We ran r2SCAN meta-GGA on Mn5Sn7 [I4mm] and found that its G is 31.9 GPa, its Young's modulus of elasticity is 80.0 GPa, its ν is 0.25, its crystal density is 7.20 g/cm3, its inverse volume compressibility is 54.0 GPa and its universal anisotropy index A^U is 0.19.
We ran r2SCAN+U on TlUF6 [Fm-3m] and found that its volume per atom is 29 A^3/atom.
We ran r2SCAN+U+rVV10 on orthorhombic TiRbCs2Br6 [Pmmn] and found that its modulus of the rubidium nuclear quadrupole coupling e²Qq/h is 5.22 MHz, its highest-frequency Rb NQR line is 2.74 MHz, its zz component of the Ti electric-field-gradient tensor in its principal axis system is 8.67 ×10²¹ V/m², its asymmetry parameter η of the Ti EFG tensor is 0.06, its modulus of the titanium nuclear quadrupole coupling e²Qq/h is 51.8 MHz and its highest-frequency Ti NQR line is 11.1 MHz.
When triclinic C7H11NO5 [P-1] is calculated with r2SCAN+rVV10, the E_above_hull is 162 meV/atom, the crystal binding energy relative to isolated atoms is 4.65 eV per atom and the crystal density is 1.54 g/cm3.
We ran r2SCAN meta-GGA on tetragonal ZnPtPdZr [I-4m2] and found that its average Bader volume of Zr is 12.6 Å³, its average Bader volume of Pd is 17.7 Å³, its average Bader volume of Pt is 21.4 Å³ and its average Bader volume of Zn is 12.8 Å³.
When tetragonal BiIn2IrLa [P4/mmm] is calculated with r2SCAN+rVV10, the La 5d contribution to N(EF) in states per eV per La atom is 0.30, the La 4f contribution to N(EF) in states per eV per La atom is 0.094, the Ir 5d contribution to N(EF) in states per eV per Ir atom is 0.19, the In 5s contribution to N(EF) in states per eV per In atom is 0.17, the In 5p contribution to N(EF) in states per eV per In atom is 0.39 and the Bi 6s contribution to N(EF) in states per eV per Bi atom is 0.019.
We ran r2SCAN+U on tetragonal WCs3F6 [P4/mnc] and found that its zz component of the W electric-field-gradient tensor in its principal axis system is 2.08 ×10²¹ V/m² and its asymmetry parameter η of the W EFG tensor is 0.00.
When tetragonal SnZn3Ag4Ba2 [P-4m2] is calculated with r2SCAN meta-GGA, the DOS(EF) (with SOC) is 0.44 per eV per atom.
We ran r2SCAN meta-GGA on orthorhombic AlTaZr2 [Pmmm] and found that its free-carrier plasma energy without interband screening is 4.50 eV, its lowest bare plasma energy over all polarisations is 2.92 eV, its lowest plasmon energy ħω_pl is 17.36 eV, its opaque-surface solar absorptance α_sol is 41 %, its visible light transmittance of a 10 nm film is 19 % and its width of the photon-energy range with hyperbolic dispersion is 0.00 eV.
When monoclinic C8H13F2N3O3S [P21] is calculated with r2SCAN+rVV10, the E_above_hull is 203 meV/atom, the crystal binding energy relative to isolated atoms is 4.50 eV per atom and the crystal density is 1.73 g/cm3.
We ran HSE06 hybrid DFT on LiCa2Fe2N3 [C2/c] and found that its calculated minimum direct energy gap is 1.66 eV.
We ran r2SCAN+rVV10 on rhombohedral PuNp3Rb4Se8 [R-3m] and found that its effective mass of electrons in the (001) plane is 5.0 m₀.
When rhombohedral Lu7Cs2CCl18 [R-3] is calculated with r2SCAN+rVV10, the density of states at the Fermi level is 0.36 per eV per atom.
We ran r2SCAN meta-GGA on Ba3In3Al2 [Cmcm] and found that its free-carrier plasma energy without interband screening is 2.13 eV, its lowest bare plasma energy over all polarisations is 1.68 eV, its lowest plasmon energy ħω_pl is 10.39 eV, its opaque-surface solar absorptance α_sol is 46 %, its visible light transmittance of a 10 nm film is 20 % and its width of the photon-energy range with hyperbolic dispersion is 0.00 eV.
We ran r2SCAN meta-GGA on orthorhombic Ru5MoZr6 [Cmmm] and found that its G is 84.3 GPa, its Young's modulus of elasticity is 220 GPa, its ν is 0.30, its crystal density is 9.10 g/cm3, its inverse volume compressibility is 186 GPa and its universal anisotropy index A^U is 0.59.
We ran r2SCAN meta-GGA on tetragonal Pt2BiO4 [I41/a] and found that its volume per atom is 13 A^3/atom.